First-principles data

Task: estimate the r²SCAN+rVV10 result for the band of the free N-H stretch of hydrogen-bonded NH2 bonded to Si (one mode per cell) at the reacting site after the step N-HfCl2(NH2)* + NH3 → N-HfCl(NH2)2* + HCl (earlier: HfCl4 binds at N-H and loses Cl as HCl, then NH3 replaces the grafted group's Cl with NH2, releasing HCl) on NH$_{2}$/NH-terminated β-Si$_{3}$N$_{4}$(0001) (6.0 NH$_{2}$ nm⁻², 6.0 NH nm⁻²) (1.5 nm² cell) (remark: such values missed their lab check in r2SCAN+rVV10; the product may have lower forms).
Answer: harmonic wavenumber 3549 cm-1 and harmonic wavenumber with D in place of H 2601 cm-1

Task: estimate the r2SCAN result for Al$_\text{La}$–N$_\text{O}$ in hexagonal La$_{2}$O$_{3}$ (P$\bar{3}$m1) (charge +2, at a 4-fold site of O, C1 symmetry, local vibrational mode: the highest of 5, mainly a stretch of O-N) (remark: its lab check passed, but had no case like this).
Answer: harmonic wavenumber 1031 cm-1, harmonic wavenumber (¹⁵N in place of ¹⁴N at the defect's N) 1012 cm-1 and harmonic wavenumber (¹⁸O in place of ¹⁶O at an O 1.38 Å from the defect's N) 1005 cm-1

Q: What does rev-vdW-DF2 give for the elementary step BH$_{3}$* → BH$_{2}$* + H* on Cl-covered Rh(211) with 5.6 preadsorbed Cl atoms per nm² (1.07 nm² cell) (remark: not checked against measurements)?
A: The reaction energy (each species adsorbed separately) is -0.39 eV.

Task: estimate the r2SCAN result for Pd migration by the interstitial mechanism in Nb2N (P-31m) (remark: not checked against measurements; a lower, disordered structure isn't counted).
Answer: migration barrier (within the (001) plane) 1.01 eV, migration barrier (in all three dimensions) 2.40 eV and solution energy at the highest saddle (against bulk Pd) 6.33 eV